Calculated properties

Calculations on the band of the bend of OH bonded to Si (the higher in wavenumber of 2 such; one mode per cell) at the reacting site after the step O-H* + SiMe3(NEt2) → O-SiMe2(NEt2)* + CH4 on (101) surface of α-cristobalite SiO<sub>2</sub> with 4.9 Q³ silanols/nm² (cell covering 1.6 square nanometres) with rev-vdW-DF2 (remark: such values missed their lab check in r2SCAN+rVV10; the product may have lower forms) yield a harmonic frequency ω of 1256 cm-1.